{"compound": "amorphous multicomponent oxide with In, Ga and Zn cations in a mole ratio of 1:3:6", "system": "Zn atom (with a share of the trapped electrons; neighbours O at 1.94, 1.98 and 1.99 Å; nearest metal Zn at 2.39 Å; 3.46 Å from the defect) at interstitial H (charge -1; as a hydroxyl; nearest metals Zn at 2.2 Å, Zn at 2.4 Å, Ga at 2.4 Å, Zn at 2.7 Å and Zn at 2.8 Å)", "method": "r2SCAN", "remark": "not checked against measurements; a learned potential made the glass; metals trap two of the electrons, and in HSE06 such forms are almost never as stable as charge +1; includes a lasting rearrangement of the glass; without the cell's charged background, about 0.2 eV higher per unit of positive charge; with the core hole its sign may differ", "initial-state Zn 1s core-level shift (CLS) from the mean Zn binding energy in the defect-free film [eV]": 0.31, "initial-state Zn 1s core-level binding energy shift relative to the same atom in the defect-free structure [eV]": 0.78}
{"compound": "amorphous ternary oxide containing gallium and zinc in a mole ratio of 1 to 2", "system": "Zn atom (neighbours O at 1.89, 1.98 and 1.99 Å; nearest metal Zn at 2.72 Å; 2.09 Å from the defect) at an O vacancy (charge +2; the missing O was bonded to 1 Ga and 3 Zn; nearest metals Zn at 2.1 Å, Ga at 2.3 Å, Zn at 2.5 Å, Zn at 2.7 Å and Zn at 2.9 Å)", "method": "r2SCAN", "remark": "not checked against measurements; a learned potential made the glass; includes a lasting rearrangement of the glass; without the cell's charged background, about 0.2 eV higher per unit of positive charge; with the core hole its sign may differ", "initial-state Zn 1s core-level shift (CLS) from the mean Zn binding energy in the defect-free film [eV]": 0.95, "initial-state Zn 1s core-level binding energy shift relative to the same atom in the defect-free structure [eV]": 0.92}
{"compound": "amorphous In-Zn oxide (In:Zn = 1:2)", "system": "Zn atom (with a share of the trapped electrons; neighbours O at 1.90, 1.94 and 1.99 Å; nearest metal In at 2.54 Å; 2.31 Å from the defect) at interstitial H (charge -1; as a hydroxyl; nearest metals Zn at 2.3 Å, Zn at 2.5 Å, In at 2.6 Å, In at 2.6 Å and In at 2.8 Å)", "method": "r2SCAN", "remark": "not checked against measurements; a learned potential made the glass; it may ionize in a larger cell; metals trap two of the electrons, and in HSE06 such forms are almost never as stable as charge +1; includes a lasting rearrangement of the glass; without the cell's charged background, about 0.2 eV higher per unit of positive charge; with the core hole its sign may differ", "initial-state Zn 1s core-level shift (CLS) from the mean Zn binding energy in the defect-free film [eV]": 0.34, "initial-state Zn 1s core-level binding energy shift relative to the same atom in the defect-free structure [eV]": 0.66}
{"compound": "amorphous In-Zn oxide (In:Zn = 1:3)", "system": "Zn atom (neighbours O at 1.93, 1.98, 2.02 and 2.04 Å; nearest metal Zn at 2.91 Å; 2.23 Å from the defect) at interstitial H (charge +1; as a hydroxyl; nearest metals Zn at 2.2 Å, Zn at 2.5 Å, In at 2.7 Å, In at 2.8 Å and Zn at 2.8 Å)", "method": "r2SCAN", "remark": "not checked against measurements; a learned potential made the glass; without the cell's charged background, about 0.2 eV higher per unit of positive charge; with the core hole its sign may differ", "initial-state Zn 1s core-level shift (CLS) from the mean Zn binding energy in the defect-free film [eV]": 0.29, "initial-state Zn 1s core-level binding energy shift relative to the same atom in the defect-free structure [eV]": 0.30}
{"compound": "amorphous In-Zn oxide (In:Zn = 1:5)", "system": "Zn atom (bonded to 4 O; to 5 O without the defect; 3.75 Å from the defect) at an O vacancy with one H 4.0 Å away (charge -1; as H on metal; the missing O was bonded to 4 Zn; the metals nearest to the vacant site are In at 1.9 Å, Zn at 2.0 Å, Zn at 2.0 Å, Zn at 2.0 Å and In at 3.2 Å)", "method": "r2SCAN", "remark": "not checked against measurements; a learned potential made the glass; it may ionize in a larger cell; metals trap two of the electrons, and in HSE06 such forms are almost never as stable as charge +1; without the cell's charged background, about 0.2 eV higher per unit of positive charge; with the core hole its sign may differ", "initial-state Zn 1s core-level shift (CLS) from the mean Zn binding energy in the defect-free film [eV]": -0.09, "initial-state Zn 1s core-level binding energy shift relative to the same atom in the defect-free structure [eV]": 0.49}